Computed values

Calculations on Fe6NO (R-3, rhombohedral) with DFT (r2SCAN) yield a mean density of states in a window of roughly ±0.2 eV centred on E_F of 0.525 states/eV per atom, a spin polarization near the Fermi level of -50.75 % and a largest local magnetic moment (spin contribution) of 2.924 μB.